Pd2Au3In8 (010) [Cmmm], slab thickness = 13.0 Å by N12 → surface energy γ 0.84 J/m²
MgZnSe2 (110) [Pna21], slab thickness = 10.7 Å by DFT-PBEsol → surface energy γ 0.56 J/m²